- Sb_6 cluster on a 1T-PtSe₂ monolayer, most stable isomer not lying flat on the surface: r²SCAN+rVV10 minimum Sb–Sb distance within the cluster 2.83 Å, shortest adsorbate–Se(surface) distance 3.28 Å, Bader charge transfer from the cluster to the support (positive when the cluster loses electrons) 0.21 e, Σm_Hirshfeld over the cluster atoms (spin only) 0.0 μB, cluster adhesion energy referenced to the unrelaxed gas-phase cluster in its supported shape (positive means bound) 1.09 eV
- 2-atom Sb cluster on the bare NiAl(110) surface, most stable horizontal arrangement: r²SCAN+rVV10 minimum Sb–Sb distance within the cluster 3.11 Å, shortest adsorbate–Ni(surface) distance 2.54 Å, Bader charge transfer from the cluster to the support (positive when the cluster loses electrons) -0.78 e, Σm_Hirshfeld over the cluster atoms (spin only) 0.0 μB, cluster adhesion energy referenced to the unrelaxed gas-phase cluster in its supported shape (positive means bound) 5.83 eV